Simulation summary

formula & symmetry & case & method & remark & result \\
\hline
Ag & Fm-3m, No. 225 & P substituting for Ag at the (111) coherent twin boundary, relative to its site in the bulk & PBEsol on rescaled r²SCAN geometries (VASP) & not checked against measurements & E$_{site}$ at d = 0.0 Å from the fault center (hexagonal layer) -0.040 eV; E$_{seg}$ (cubic stacking, 2.4 Å from the fault midplane) -0.029 eV \\
Ir & Fm-3m & solute Cu on the (111) surface, unreconstructed, with the B step (close-packed, with a triangular microfacet), on the vicinal (332) surface with terraces 12.5 Å wide, one Cu per 8.1 Å of step, relative to Cu in place of a top-layer Ir atom in the terrace's middle & r²SCAN+rVV10 on rescaled PBEsol geometries & not checked against measurements & site energy E$_{site}$ of an impurity substituting for a host Ir atom in the step-edge row -0.49 eV; substitutional site energy at a surface-layer Ir position at the step bottom 0.42 eV; site energy as a step-attached adatom (extra Ir atom referenced to the bulk) -0.32 eV; site energy as a terrace adatom (extra Ir atom referenced to the bulk) 0.33 eV \\
Au & Fm-3m, No. 225 & La_Au at the (111) intrinsic stacking fault, relative to its site in the bulk & r²SCAN (VASP) & not checked against measurements & E$_{site}$ at d = 1.2 Å from the fault center (hexagonal layer) -0.124 eV; E$_{seg}$ (cubic stacking, 3.6 Å from the fault midplane) -0.054 eV; E$_{seg}$ (cubic stacking, 6.0 Å from the fault midplane) -0.003 eV; E$_{seg}$ (cubic stacking, 10.7 Å from the fault midplane) 0.002 eV \\